Simulation summary

solid Zn(C8H14NO)2 (C8H14NO has SMILES CCCN=C(C)C=C(C)[O-]), molecular lattice, space group C2, primitive-cell Z = 2 by rev-vdW-DF2 → mean bond length ⟨d(Zn–O)⟩ 1.975 Å, mean bond length ⟨d(Zn–N)⟩ 1.972 Å, smallest intermolecular O–H separation 2.31 Å, shortest intermolecular H···H distance 2.17 Å, smallest intermolecular C–H separation 2.74 Å, smallest intermolecular Zn–C separation 4.09 Å